DFT-r2SCAN run on Sn₂ZnSSe₂ [Cmc2₁] finished: hole eff. mass (directional harmonic avg.) = 0.731 m₀
DFT (LDA) run on GaSF [P3m1] finished: hole eff. mass (directional harmonic avg.) = 1.597 m₀
optB88-vdW run on 1T-HfSe₂ [P3̄m1] finished: hole eff. mass (directional harmonic avg.) = 0.471 m₀
rev-vdW-DF2 run on SeOH2 [Pca21] (remark: doubtful) finished: hole eff. mass (directional harmonic avg.) = 3.534 m₀
rSCAN run on RbKCu2C4 [P-4m2] (remark: doubtful) finished: hole eff. mass (directional harmonic avg.) = 1.117 m₀
DFT-PBEsol run on Sr2AgCuS2F2 [P-4m2] (remark: doubtful) finished: hole eff. mass (directional harmonic avg.) = 0.832 m₀
LAK run on Rb2GeBr2I2 [I4/mmm], -1% biaxial strain in the (001) plane finished: hole eff. mass (directional harmonic avg.) = 0.180 m₀, energy relative to the unstrained structure = 1.152 meV/atom, average in-plane stress (σ_xx + σ_yy)/2 (tensile > 0) = -0.452 GPa
DFT-HSE06 run on orthorhombic BaTiO₃, under +1.5% shear between [010] and [100] (remark: doubtful) finished: hole eff. mass (directional harmonic avg.) = 1.377 m₀
DFT (LDA) run on Zn₆SSe₂Te₃ [Aem2] finished: hole eff. mass (directional harmonic avg.) = 0.176 m₀
DFT-PBEsol run on Pb₃O₄ [Pbam], at 9 gigapascals finished: hole eff. mass (directional harmonic avg.) = 0.250 m₀
r²SCAN+D3(BJ) run on C₁₈H₁₄O₂S₂ [P1̄] (remark: doubtful) finished: hole eff. mass (directional harmonic avg.) = 1.522 m₀
DFT-PBEsol run on PbZn₆Te₇ [R3m], in the unit cell of CdZn₆Te₇ finished: hole eff. mass (directional harmonic avg.) = 0.477 m₀
vdW-DF2 run on Na₂AlBSe₄ [I4̄] finished: hole eff. mass (directional harmonic avg.) = 0.526 m₀
DFT-r2SCAN run on ordered KAl₀.₅Ga₀.₅Se₂ [P1] finished: hole eff. mass (directional harmonic avg.) = 1.232 m₀, E_rel (reference: C2 ordering, 100% unlike pairs) = -0.710 meV/atom
mTASK run on ordered Al₂SSe₁.₅Te₀.₅ [Pm] (remark: doubtful) finished: hole eff. mass (directional harmonic avg.) = 0.417 m₀
HLE17 run on PbCd₃SeTe₃ [Pmm2], biaxial ε_∥ = -0.5%, (001) plane (remark: doubtful) finished: hole eff. mass (directional harmonic avg.) = 1.955 m₀
DFT-r2SCAN run on RbAsI₄O₁₂ [C2] (remark: doubtful) finished: hole eff. mass (directional harmonic avg.) = 5.558 m₀
r²SCAN+D3(BJ) run on Na₂Se₅ [C2/m] finished: hole eff. mass (directional harmonic avg.) = 0.382 m₀
DFT-r2SCAN run on Ba₂SH₂ [I4/mmm] (remark: doubtful) finished: hole eff. mass (directional harmonic avg.) = 1.876 m₀
DFT-r2SCAN run on ordered PbS₀.₅Se₀.₂₅Te₀.₂₅ [R3̄m], R3̄m-type order, 20% pairs of dissimilar atoms finished: hole eff. mass (directional harmonic avg.) = 0.166 m₀, E_rel (reference: R3̄m ordering, 40% unlike pairs) = 0.299 meV/atom
r²SCAN+D3(BJ) run on HfS3 [Cmcm] finished: hole eff. mass (directional harmonic avg.) = 0.911 m₀
rev-vdW-DF2 run on Ge₃Cl₄Br₂ [P3̄m1] (remark: doubtful) finished: hole eff. mass (directional harmonic avg.) = 1.242 m₀
DFT-PBEsol run on Au₂HgSiS₃Se [Cm], in the unit cell of Ag₂HgSiS₃Se finished: hole eff. mass (directional harmonic avg.) = 0.355 m₀, polycrystalline shear modulus in the Voigt-Reuss-Hill approximation = 9.72 GPa, E_VRH = 26.72 GPa, isotropic Poisson ratio (VRH) = 0.374, speed of sound (longitudinal, polycrystalline) = 2.561 km/s, S-wave velocity of the polycrystalline material = 1.148 km/s
DFT-PBEsol run on MgCdZn4Se6 [P3m1] finished: hole eff. mass (directional harmonic avg.) = 0.342 m₀